Computed values

Co2 Ni1 Rh1 Ru1 (Cm, #8) by WC (remark: doubtful: it includes the strain energy of another functional's geometry) -> mixing energy relative to RuRhCo3 and RuRhNi3 in the Cm structure -2.400 meV per atom